Calculated properties

Calculations on Cu4InGaAl2O8 (space group P2/m) with PBE+D3(BJ) (remark: doubtful: it includes the strain energy of another functional's geometry) yield an E_mix (ref. Cu2InAlO4 and Cu2GaAlO4, both Pnnm) of 16.15 meV/atom.